HSE06 gives a selenium substitutional on arsenic (SeAs) in luzonite Cu₃AsS₄ (1 of 4 replaced) an average DOS within approximately ±0.4 eV of the Fermi level of 0.133 states/eV per atom. r²SCAN gives a nickel substitutional on palladium (NiPd) (next to 3 Ag, 6 Pd and 5 Sc) in Sc₃Pd₄Ag [R-3m] (1 of 16 replaced) an average DOS within approximately ±0.4 eV of the Fermi level of 0.567 states/eV per atom. r2SCAN+D3(BJ)-ATM gives TiAlNb₂C₄ [P-1] an average DOS within approximately ±0.4 eV of the Fermi level of 0.204 states/eV per atom. HSE06+D3(BJ) gives neutral interstitial lanthanum (Laᵢ) in La₂Te₅ [Cmcm] (calculated in a cell of 28 atoms) (remark: doubtful: the cell, or its vacuum, may be too small for this result) an average DOS within approximately ±0.4 eV of the Fermi level of 0.210 states/eV per atom. LDA gives a selenium substitutional on arsenic (SeAs) in Al₃N₂As [I-4m2] (-0.75% biaxial strain in the (001) plane (indexed on the ordered cell), 11.1% Se doping) an average DOS within approximately ±0.4 eV of the Fermi level of 0.137 states/eV per atom. PBEsol gives a neutral scandium vacancy (VSc) (next to 2 Ge, 6 Ru and 6 Sc) in Sc₆Ru₅Ge [Immm] (calculated in a cell of 24 atoms) an average DOS within approximately ±0.4 eV of the Fermi level of 0.584 states/eV per atom. OFR2 gives Y₂CoRh₃B₄C₂ [C222] an average DOS within approximately ±0.4 eV of the Fermi level of 0.476 states/eV per atom. r2SCAN+D3(BJ) predicts that Y₃PSb₂ [C2/m] has an average DOS within approximately ±0.4 eV of the Fermi level of 0.142 states/eV per atom. PBEsol gives a zinc substitutional on indium (ZnIn) (6-fold site) in Ni₃AgIn₂ [P-6m2] (1 of 12 replaced) an average DOS within approximately ±0.4 eV of the Fermi level of 0.784 states/eV per atom. HSEsol predicts that a zinc substitutional on tin (ZnSn) (next to 2 Ag and 5 Au) in Au₇AgIn₆Sn₂ [Pmm2] (1 of 4 replaced) has an average DOS within approximately ±0.4 eV of the Fermi level of 0.276 states/eV per atom. r2SCAN+rVV10 gives Ni substituting for Si in ScPd5Si [P4/mmm] (1 in 4) an average DOS within approximately ±0.4 eV of the Fermi level of 0.448 states/eV per atom, a spin polarization near EF of -19.08 %, a M_tot per cell of 1.301 μB and a highest spin magnetic moment among all atomic sites of 0.997 μB. r²SCAN predicts that LaNiO2 [P4/mmm] has an average DOS within approximately ±0.4 eV of the Fermi level of 0.540 states/eV per atom and a highest spin magnetic moment among all atomic sites of 0.939 μB. AM05 predicts that a chromium substitutional on iron (CrFe) (next to 4 Al, 6 Fe and 4 Si) in Fe₃AlSi₂ [P4/mmm] (1 of 12 replaced) has an average DOS within approximately ±0.4 eV of the Fermi level of 0.597 states/eV per atom, a spin polarization near EF of -7.37 %, a M_tot per cell of 2.739 μB and a highest spin magnetic moment among all atomic sites of 1.607 μB. r2SCAN+SOC gives a ruthenium substitutional on iridium (RuIr) in Ir₂CoGa₄ [R-3m] (1 of 8 replaced) an average DOS within approximately ±0.4 eV of the Fermi level of 0.536 states/eV per atom. HSE12s predicts that La₂Pt₃AgGe₄ [C222] has an average DOS within approximately ±0.4 eV of the Fermi level of 0.354 states/eV per atom. AM05 predicts that Mg₂Ni₃As [R-3m] has an average DOS within approximately ±0.4 eV of the Fermi level of 0.501 states/eV per atom.